Computed values

AlGa3S4F4 in P3m1, #156 by HSE06+D3 → mean atomic volume 19 A^3/atom
HgHfN2 in R-3m, #166 by PBEsol → mean atomic volume 15 A^3/atom
Sr2BrCl3 in P-4m2, #115 by r2SCAN → mean atomic volume 30 A^3/atom
Nb2O3 (niobium(III) oxide) in C2/c, #15 by SevenNet-l3i5 (machine-learned potential) → mean atomic volume 12 A^3/atom